First-principles data

r2SCAN gives the BiScS3 (0001) surface (R3c) a surface formation energy of 0.55 J m⁻².

r2SCAN+DMFT at 600 K with a fixed double counting, paramagnetic, with an assumed rate for phonons gives Mn3Sn2 (Pnma) a DMFT resistivity in the paramagnetic state at 600 K of 237 μΩ-cm and a paramagnetic DMFT Seebeck coefficient at 600 K of 4 μV K⁻¹.

r2SCAN+rVV10 predicts that ScAs3S6 (R-3) has a volumetric mass density of 3.15 g cm⁻³, an energy relative to competing phases of 114 meV/atom and a cohesion energy of 3.74 eV atom⁻¹.

AMSET without the carriers' screening of phonons (r2SCAN's bands fitted to HSE06's, with spin-orbit coupling) gives ZnInGaTe4 (I-4) a μ_h (AMSET, 600 K) of 35 cm²/Vs, a maximum p-type power factor at 600 K from AMSET of 14.6 μW/(cm K²), a S (AMSET, p = 10¹⁹ cm⁻³, T = 600 K) of 368 μV K⁻¹, a ZT_max (p-type, T = 600 K, κ_ph assumed) of 0.59, a μ_h (AMSET, 600 K, second-best axis) of 35 cm²/Vs and a hole POP scattering rate at 600 K (undoped crystal) of 82.3 per ps.

r2SCAN, quasi-harmonic to first order predicts that ScTi3N4 (Cmmm) has an average linear CTE at 300 K (r2SCAN) of 7.3 ppm/°C, a mean α_L (r²SCAN, 300–1000 K) of 8.94 ppm/°C, a mode-averaged Grüneisen parameter at 300 K calculated with the r²SCAN functional of 1.86 and a r2SCAN thermal pressure coefficient at 300 K of 5.82 MPa/K.

phonons at Γ and the response to a field (r2SCAN) gives cesium bismuth double molybdate (CsBiMo2O8) (P2/c) (temperature: 600, bands: hse06, carriers: electrons, doping: 19) an effective energy of the polar optical phonons of 27 meV.

r2SCAN gives NaGd2Te3 (Immm) a bulk elastic modulus of 44 GPa.

r2SCAN predicts that the CsCl-type ruthenium monoaluminide (310) surface has an E_vac − E_F of 4.18 eV.

r2SCAN+rVV10 predicts that the (11-20) surface of Bi3Cu2Sb3O14 (R-3m) has a surface formation energy of 1.13 J m⁻².

r2SCAN predicts that the (011) surface of Co6Ge2B (Amm2) has an E_vac − E_F of 4.78 eV.

r2SCAN predicts that GdZnGa (P63/mmc) has a volumetric mass density of 7.90 g cm⁻³, an energy relative to competing phases of 18 meV/atom, a cohesion energy of 3.39 eV atom⁻¹ and a density of states at the Fermi level of 0.51 per eV per atom.

r2SCAN gives Au3Al (Pmmn) a magnetic moment per atom of 0.00 μ_B/atom.

r2SCAN, of the electrons alone, at long wavelengths gives indium pyrosilicate (In2Si2O7) (P21/c) a birefringence of 0.061 and a refractive index n of 1.802.

PBEsol predicts that Sr3Ni7N4 (Immm) has a smallest unscreened plasma frequency for any polarisation direction of 0.41 eV, an ω_p (maximum over directions) of 3.12 eV, an unscreened plasma frequency along a of 2.04 eV, a plasma frequency along the b axis of 3.12 eV, a plasma energy along the c direction of 0.41 eV and an RMS Fermi velocity v_F,rms of 1.91 10⁵ m/s.

Meep, on r2SCAN with the gap of HSE06 gives NiTi2O5 (Cmcm) an image contrast of the mask's dense lines of 99.7 % and a mask ΔBF between two pitches of 15.2 nm.

r2SCAN gives α-plumbic oxide a shear modulus of elasticity of 46 GPa and a tensile modulus of 123 GPa.

r2SCAN, from the Fermi surface predicts that Rh2InTe (P21/c) has a ⟨ω_p⟩ of 2.54 eV.

r2SCAN predicts that Zn2GeSiN4 (Pmn21) has a calculated energy band gap of 2.48 eV.

HSE06 gives SrCa2(PO4)2 (R-3m) (remark: without LO-TO splitting) a highest-frequency Γ mode without LO–TO splitting of 1080 cm⁻¹.

r2SCAN gives ScNiCu (Pnma) a magnetic moment per atom of 0.00 μ_B/atom.

B3LYP predicts that tetragonal silicon(IV) sulfide has a calculated minimum vertical gap between the valence and conduction bands of 4.82 eV, a volumetric mass density of 2.13 g cm⁻³ and an energy relative to competing phases of 72 meV/atom. In the lab, SiS2 (Ibam) shows a density of 2020 kg/m³ (298 K).

r2SCAN predicts that the AgCrSnSe2S2 (110) surface (Imm2) has an ionisation energy of 5.42 eV.

r2SCAN gives the Ti4Os5Al (105) surface (P4/mmm) an E_vac − E_F of 4.77 eV.

r2SCAN gives CaNi4O6 (Cmcm) a magnetic moment per atom of 0.00 μ_B/atom.

r2SCAN predicts that GaTa3O9 (Pmc21) has a volumetric mass density of 8.00 g cm⁻³, an energy relative to competing phases of 99 meV/atom and a cohesion energy of 6.83 eV atom⁻¹.

r2SCAN gives B20 chromium monosilicide (remark: the magnetic order is undecided) a magnetic moment per atom of 0.29 μ_B/atom.

r2SCAN+rVV10 predicts that Ba3Au2O (Cmcm) has an energy width ΔE of the transparent range above the lowest plasmon resonance of 0.00 eV, a width of the spectral range with hyperbolic behavior of 0.00 eV, a chroma in the L*a*b* color space of 17, a CIELAB lightness of 52, an a* (redness/greenness) of 14 and a b* of 8.

r2SCAN predicts that Co3Al2B2 (Cmmm) has a max. atomic moment of 0.84 Bohr magnetons, a saturation magnetization of 0.39 T, an abs((N_↑ − N_↓)/(N_↑ + N_↓)) at E_F of 5 % and a ferromagnetic stabilization energy relative to the lowest competing magnetic order of 22 meV per magnetic atom.

r2SCAN gives Pd5InP (P4/mmm) a volumetric mass density of 10.36 g cm⁻³, an energy relative to competing phases of -65 meV/atom, a cohesion energy of 4.35 eV atom⁻¹ and a density of states at the Fermi level of 0.15 per eV per atom.

r2SCAN gives Y2In2Te (R-3m) a width of the spectral range with hyperbolic behavior of 0.00 eV, a chroma in the L*a*b* color space of 13, a CIELAB lightness of 76, an a* (redness/greenness) of 0.00, a b* of 13 and a lowest plasma energy E_p over electric-field directions of 3.94 eV.

r2SCANh gives ZrCuSiAs-type LaZnAsO (P4/nmm) an optical permittivity ε_opt of 8.28, a min. optical phonon freq. (Γ point) of 60 cm⁻¹ and a maximum zone-center phonon frequency with LO-TO splitting of 540 cm⁻¹.

anisotropic Eliashberg theory in r2SCAN gives rocksalt scandium monosulphide (spin-orbit: if heavy) an anisotropic Eliashberg T_c (r2SCAN, with any spin-orbit correction) of 9.2 K.